Computed values

- BaAg2Zn3 (Cmcm): r2SCAN resistivity ρ at 300 K 37.1 μΩ·cm